Simulation summary

Cs2RbSn3Br9 [P-3m1] was studied in rSCAN (remark: doubtful: it includes the strain energy of another functional's geometry), where its ΔEf equals -1.43 eV/atom.
PbZrSeS2 [Pm] was studied in rev-vdW-DF2, where its ΔEf equals -1.11 eV/atom.
A sheet of NbSnPtSe5S was studied in DFT (LDA) (remark: doubtful: it includes the strain energy of another functional's geometry), where its ΔEf equals -0.44 eV/atom.
Within PET-OMat-S (machine-learned potential), HfMn3Fe3SiGe5 [P2] is found to have a ΔEf of -0.29 eV/atom.
Within r²SCAN+D3(BJ), Bi3SbSe3Te3 [Cm] (remark: doubtful: it includes the strain energy of another functional's geometry) is found to have a ΔEf of -0.28 eV/atom.
A 2D form of PtS2 (platinum(IV) sulfide) [P-3m1] (1 layer) was studied in DFT-PBE (remark: doubtful: it includes the strain energy of another functional's geometry), where its ΔEf equals -0.42 eV/atom.
Within PET-OMat-S (machine-learned potential), RbGa3 [I-4m2] is found to have a ΔEf of -0.16 eV/atom.
Within DFT-PBEsol, TaMnFe4 [P63mc] is found to have a ΔEf of -0.12 eV/atom.